Calculated properties

| compound | symmetry | system | functional | remark | result |
|---|---|---|---|---|---|
| cubic carbon (C) | #227 | point defect N(C), charge 0, spin 1/2, about C3v symmetry, nucleus: C with 4 C at 1.54 to 1.55 Å, 2.52 Å from the atom with the most spin, mean of 6 alike | HSE06 | - | ¹³C hyperfine A-tensor eigenvalue closest to zero 8.00 MHz; A(¹³C) principal value (second largest in magnitude) 8.52 MHz; largest-magnitude principal value of the ¹³C hyperfine tensor 11.8 MHz; part of the ¹³C hyperfine constant a_iso due to core-electron spin polarization -0.80 MHz |
| methylated a-SiO2 (SiOCH model) with 2.8 Si-CH3 and 1.4 OH per nm² | - | reaction FC6H4NH2 → C6H5FN* + H* (by N-H scission, opening one of the surface's Si-O bonds), A = 1.45 nm² per cell | r2SCAN+rVV10 | one patch of a glass that a learned potential made; the slab may have a lower form | length of the new H-O bond in the product 0.97 Å; length of the new N-Si bond in the product 1.70 Å |
| exchange reaction Ti(CH3)Cl3(g) + SiH2Cl2(g) → TiCl4(g) + SiH2ClCH3(g) | - | - | transition-state theory with Eckart tunneling on CCSD(T)//ωB97X-D3(BJ) | not checked against measurements; its basis overbinds saddles with such heavy atoms, so the barrier is probably too low | log₁₀ of the second-order rate constant (cm³ molecule⁻¹ s⁻¹) in the infinite-pressure limit at 100 °C -32.3; log₁₀ of the second-order rate constant (cm³ molecule⁻¹ s⁻¹) in the infinite-pressure limit at 200 °C -28.9; log₁₀ of the second-order rate constant (cm³ molecule⁻¹ s⁻¹) in the infinite-pressure limit at 300 °C -26.7; log₁₀ of the second-order rate constant (cm³ molecule⁻¹ s⁻¹) in the infinite-pressure limit at 400 °C -25.0 |
| WCl5 adsorbed on hydroxylated rutile SnO2(110), with 4.7 terminal OH and 4.7 bridging OH per nm² | - | coverage 0.78 per nm², intact | rev-vdW-DF2//r2SCAN+rVV10 | not checked against measurements; the gap nearly closes, so it's sensitive to the cell and method; depends on the slab's thickness; a bond of the surface opens | adsorption energy E_ads (negative = exothermic) -2.11 eV |
| a-InGaZnO (In:Ga:Zn = 3:1:2) | - | O atom (neighbours In at 2.05 Å (which has 5 O), In at 2.08 Å (5 O), In at 2.31 Å (6 O), In at 2.56 Å (6 O)), defect-free, melt-quenched sample 3, broadened by 1 eV, energy scale aligned to the experimental peak of ZnO | LAK with a full core hole on r2SCAN geometries | such values missed their lab check; a learned potential made the glass | E_onset (O K-edge, σ = 0.25 Mb) 531.45 eV; O K-edge absorption centroid position in the 528–548 eV window 538.19 eV; position of the 1st of 3 absorption peaks at the O K edge 533.0 eV; energy position of oxygen K-edge XANES peak 2 of 3 537.0 eV; O K-edge XANES peak position (peak 3 of 3) 545.2 eV |
| gaseous SnH2(iPr) | - | name: dihydrido(isopropyl)tin | r2SCAN-D4//ωB97X-D3(BJ) | not checked against measurements | IP_vert 7.68 eV; IE_ad 7.02 eV; EA_v 1.11 eV; adiabatic electron affinity 1.75 eV; VDE (anion) 2.10 eV |
| V_O near the a-Al2O3/a-InGaZnO4 interface | - | 6.4 Å into the amorphous InGaZnO4 from interface 1, total charge +2, reaction: H in the O vacancy + H on a nearby anion → the vacancy + H2 | r2SCAN | one path at one site in one model; not checked against measurements | forward reaction barrier 0.42 eV; reverse barrier 0.48 eV; reaction energy ΔE_r (E_FS − E_IS) -0.06 eV |
| Pca2_1 Hf0.5Zr0.5O2:(Gd,Sc) with 6.25% Gd and 6.25% Sc on the cation sublattice and 3.12% charge-compensating V_O on the O sublattice | - | fully relaxed Hf14Zr14Gd2Sc2O62 supercell, one special quasi-random structure | LDA | not checked against measurements; the polar phase is strongly distorted | a-axis length 5.147 Å; b 5.033 Å; c 5.061 Å |
| ytterbium-doped GaN, rocksalt phase, doping level 33.3% of cation sites | - | fully relaxed Ga32Yb16N48 supercell, one special quasi-random structure | HSE06 on r2SCAN+rVV10 geometries | not checked against measurements; 4f levels left out | valence band offset relative to the wurtzite phase (anion-aligned) 0.50 eV; conduction band minimum relative to that of the wurtzite phase, anion-aligned 0.12 eV |
| Au adatom on a freestanding 2H-MoS2 monolayer | - | - | r2SCAN+rVV10 + SOC | such values missed their lab check | (+/0) donor level above the valence band 0.37 eV; (+/0) donor level below the conduction band 1.35 eV; ε(+1/0) − E_vac -5.75 eV; (0/-) acceptor level above the valence band 1.83 eV; (0/-) acceptor level below the conduction band -0.10 eV; ε(0/-1) − E_vac -4.29 eV |
| Zr + Ta system (two neutral atoms in free space) | - | for the lowest-energy unrestricted determinant found | scalar-relativistic r2SCAN | - | expectation value of the total spin-squared operator S² at r = 1.4 Å 0.75; expectation value of the total spin-squared operator S² at r = 1.5 Å 0.75; expectation value of the total spin-squared operator S² at r = 1.6 Å 0.75; expectation value of the total spin-squared operator S² at r = 1.8 Å 1.77; expectation value of the total spin-squared operator S² at r = 2 Å 1.77 |
| gas-phase reaction Al(CH3CH(CH2)CH3)2Cl → Al(CH3CH(CH2)CH3)(CH3)Cl + CH3CHCH2 | - | - | rev-vdW-DF2//PBE0-D3(BJ) | the same calculation in ωB97M-V missed its lab check on main-group barriers | enthalpy barrier at 298 K for one step 129.4 kJ/mol |